Simulation summary

[PBE] tetragonal Fe3Co2Ni [P4/mmm, #123] (remark: doubtful: the average over energy may be far from the value at the Fermi level itself, and can even change the other way): average DOS within approximately ±0.2 eV of the Fermi level = 1.000 states/eV per atom, spin polarization near the Fermi level = -73.54 %